Simulation summary

Sb single atom + V_S(top) + V_S(bottom), nearest pair, in free-standing 1T-TiS2 monolayer, adsorption site, 46-atom periodic sheet | r2SCAN+rVV10 | Φ (atom side): 5.50 eV
bare TiC(100) versus amorphous HfO2 with 6.7 OH per nm², initial uptake of MoO2Cl2 after the inhibitor (dimethylamino)trimethylsilane (100 Pa; a layer with a one-molecule gap in each cell wherever it stays), precursor at 10 Pa | transition-state theory on optB88-vdW//r2SCAN+rVV10 (no better than guessing on published processes) (remark: r2SCAN+rVV10 missed its lab check on sticking probabilities; first steps on ideal surfaces, not a film's selectivity; one patch of a glass that a learned potential made; this approach missed its lab check on selectivity) | log10 of the uptake rate on TiC(100) over that on HfO2 at 250 °C: 0.0